Simulation summary

NiFeB₂ (Pmn2₁), +2.4% biaxial strain parallel to (001) by PET-MAD-S 1.6 (machine-learned potential) -> energy relative to the unstrained structure 12.55 meV atom⁻¹, avg. in-plane stress (+ = tension) 10.59 GPa
rutile titanium(IV) oxide, ε_[100] = +2%, uniaxial by CHGNet 0.3.0 (machine-learned potential) -> energy relative to the unstrained structure 1.775 meV atom⁻¹, uniaxial stress (+ tensile, − compressive) 2.716 GPa
InPtLaSi₂ (Pmm2), ε_[100] = +2%, uniaxial by PET-OMat-S (machine-learned potential) -> energy relative to the unstrained structure 2.336 meV atom⁻¹, uniaxial stress (+ tensile, − compressive) 1.781 GPa
ordered RuGe₀.₂₅Si₀.₇₅ (R3), +1.2% biaxial strain parallel to (112̄0) by DFT-PBEsol -> energy relative to the unstrained structure 4.767 meV atom⁻¹, avg. in-plane stress (+ = tension) 4.750 GPa
MoSeTe (P3m1), -0.75% biaxial strain parallel to (0001) by PBE+D3(BJ) -> energy relative to the unstrained structure 1.579 meV atom⁻¹, avg. in-plane stress (+ = tension) -1.454 GPa
germanium(IV) oxide (GeO₂) (Cc), -0.75% biaxial strain parallel to (001) by DFT-PBE -> energy relative to the unstrained structure 0.579 meV atom⁻¹, avg. in-plane stress (+ = tension) -0.491 GPa
PtFe (R-3m), +3% shear strain between [0001] and [1-100] by MEAM (force field) -> energy relative to the unstrained structure 2.238 meV atom⁻¹, τ 1.733 GPa
WGeSi (Cmmm), -1.2% biaxial strain parallel to (001) by SevenNet-l3i5 (machine-learned potential) -> energy relative to the unstrained structure 6.082 meV atom⁻¹, avg. in-plane stress (+ = tension) -5.786 GPa
NiRu (R-3m), +1.2% biaxial strain in the (0001) plane by CHGNet 0.3.0 (machine-learned potential) -> energy relative to the unstrained structure 3.749 meV atom⁻¹, avg. in-plane stress (+ = tension) 3.960 GPa
ordered W₀.₅Mo₀.₅SSe (Cm), +0.5% biaxial strain parallel to (100) by PBE+D3(BJ) -> energy relative to the unstrained structure 0.623 meV atom⁻¹, avg. in-plane stress (+ = tension) 1.261 GPa
cubic perovskite barium metatitanate, ε_[110] = -2.4%, uniaxial by rigid-ion Morse (force field) -> energy relative to the unstrained structure 5.679 meV atom⁻¹, uniaxial stress (+ tensile, − compressive) -6.022 GPa
Ga₆PdLa (P4/mmm), -3.6% biaxial strain parallel to (110) by PET-OMAD-S (machine-learned potential) -> energy relative to the unstrained structure 13.02 meV atom⁻¹, avg. in-plane stress (+ = tension) -2.923 GPa